silver copper oxide Ag2Cu2O3 (I41/amd), (1 1 2) surface plane, terminated by a half-occupied layer of AgCuO2 over AgCuO by r²SCAN → outer atoms move out from slab middle (Cu) -0.29 Å, outer atoms move out from slab middle (Ag) -0.08 Å